* monoclinic TiSiNbGe3 in C2, No. 5: rVV10 electronic density of states near the Fermi level (within about 0.2 eV) 0.333 states/eV per atom
* HgIn2PbI4 in C2/m: optPBE-vdW theoretical VBM–CBM gap 1.51 eV
* tetragonal ordered Sr0.5Ca0.5TiO3 in I-42m, No. 121: r²SCAN heat of formation -3.48 eV atom⁻¹
* cubic HfVMn4 in F-43m, No. 216, Ta substitutional on Hf, sublattice concentration 1/4: PBEsol+DMFT largest local d moment surviving at long times in the paramagnet 0.584 μ_B, max. instantaneous d moment 2.077 μ_B
* Cr2Ni13 in P-1, neutral Ni vacancy (site 5 of 7), 30-atom cell, Ni-rich: PET-OMat-S (machine-learned potential) E_f 1.78 eV
* orthorhombic BaCdO2 in Pnma, No. 62: HSE06 heat of formation -1.89 eV atom⁻¹
* monoclinic Ba3Ga4Si2 in C2/m, No. 12, neutral native Si interstitial, pure-element reservoirs, 27-atom supercell: BEEF-vdW (remark: doubtful: it includes the strain energy of another functional's geometry) E_f 1.20 eV
* monoclinic RhSbS3 in P2_1/m, No. 11, nanosheet, 2-layer slab: LDA electron affinity χ 4.98 eV
* triclinic Cd4Hg3S6Se in P1, No. 1, P substitutional on S (site 6 of 6), sublattice concentration 1/12: r²SCAN+D3(BJ)-ATM (remark: doubtful: it includes the strain energy of another functional's geometry) substitution energy 2.05 eV
* PtNi3Si5 in P3m1, neutral Ni vacancy (next to 1 Pt and 7 Si), 36-atom cell: GGA-PBEsol electronic density of states near the Fermi level (within about 0.4 eV) 0.314 states/eV per atom
* orthorhombic bismuth niobate (BiNbO4) in Cmc2_1, No. 36, (110)-oriented surface, thickness t = 7.6 Å: GGA-PBEsol electron affinity χ 4.30 eV
* monoclinic Mn7VB8 in Cc, No. 9, well-separated dopants: r²SCAN minimum distance between the two vanadium atoms 5.089 angstrom
* Cr2TaNbC4 in R-3m, (11-20) surface, 7.7 Å film: r²SCAN+rVV10 vacuum work function 4.47 eV
* ScZrGa4 in Imm2, (010) surface, 6.6 Å film: GGA-PBEsol surface energy σ 1.67 J/m2
* orthorhombic FeCoNi3 in Cmcm, No. 63, (001)-oriented surface, thickness t = 3.5 Å: HSE06 (remark: doubtful: it includes the strain energy of another functional's geometry) surface energy σ 1.92 J/m2
* tetragonal LaPt2AlSi in P4/nmm, No. 129, neutral Al on the Pt site (5-fold site), supercell of 40 atoms: GGA-PBEsol electronic density of states near the Fermi level (within about 0.4 eV) 0.625 states/eV per atom
* GaTeSiAs in P3m1, sheet, 3 layers: HSE06+D3 (remark: doubtful) theoretical VBM–CBM gap 1.07 eV
* tetragonal RbCuC2 in P4_2/mmc, No. 131, Ba substitutional on Rb, sublattice concentration 1/8: HSE06 theoretical largest energy gap near the Fermi level 2.848 eV, theoretical energy of the lowest unoccupied state relative to the highest occupied state 0.000 eV
* rhombohedral Ba2PdAu6Si in R-3m, No. 166, neutral Pd on the Au site, pure-element reservoirs, 30-atom supercell: r²SCAN E_f -0.19 eV
* ordered Hg0.5Zn0.5S, slab cut parallel to the (100) plane, film thickness ~10 Å, plane indexed on the ordered lattice, Te replacing the outermost S atoms: HSE06 theoretical direct gap Eg,dir 2.198 eV
* triclinic Pt8PdAl2 in P-1, No. 2, neutral Al vacancy, pure-element reservoirs, 33-atom supercell: GGA-PBEsol E_f 3.43 eV
* orthorhombic RuAg6Ir2 in Immm, No. 71: GGA-PBEsol volume 15.7 Å^3/atom
* monoclinic Cd4ZnHgS6 in Cm, No. 8: PET-OMAD-S (machine-learned potential) heat of formation -0.58 eV atom⁻¹
* Cs2CaCdI6, slab cut parallel to the (10-10) plane, thickness ≈ 7 Å: WC electron affinity χ 2.79 eV
* orthorhombic Zr3Pd3GeSi2 in Imm2, No. 44: GGA-PBEsol heat of formation -0.83 eV atom⁻¹
* cubic TiNiSb in F-43m, No. 216, (110)-oriented surface, thickness t = 8.3 Å: HISS (remark: doubtful: it includes the strain energy of another functional's geometry) surface energy σ 1.29 J/m2
* hexagonal MoPd5 in P-62m, No. 189, (10-10)-oriented surface, thickness t = 4.1 Å: PET-OMAD-S (machine-learned potential) surface energy σ 2.02 J/m2
* Ga7P4As2Sb in R3m, Si substituting for Ga (site 3 of 7), 1 in 21: PET-OMAD-S (machine-learned potential) substitution energy 0.85 eV
* monoclinic Nb2Se in C2/m, No. 12, (100)-oriented surface, thickness t = 20.8 Å: r²SCAN surface energy σ 0.97 J/m2
* La9In3C2 in P-3m1, neutral N interstitial, 28-atom cell, from the pure elements: r²SCAN E_f -3.42 eV
* monoclinic Ta2Nb3C4 in C2/m, No. 12, neutral Ta on the Nb site (6-fold site), supercell of 27 atoms: r²SCAN electronic density of states near the Fermi level (within about 0.4 eV) 0.313 states/eV per atom
* trigonal ordered Mg2Sn0.5Si0.5O4 in P3m1, No. 156, neutral O vacancy (site 4 of 4), pure-element reservoirs, 42-atom supercell: MACE-MPA-0+D3(BJ) (machine-learned potential) E_f 3.66 eV